Calculated properties

Si substituting for Co at the coincidence interface of B20 CoSi(001) with Ti-terminated TiN(111), substituting for Co 1.0 Å from the interface plane, one antisite atom per 1.15 nm², matched at 6:15 surface cells, rotated by 0°, TiN strained by 1.5% and -2.4%
functional: r2SCAN
remark: not checked against measurements; an idealized interface, with no sites tried inside the TiN; r2SCAN probably overstates its magnetism; the host has moments that may be an artifact; the interface was relaxed in a higher electronic state
segregation energy from a substitutional site in bulk CoSi (negative if bound): -1.69 eV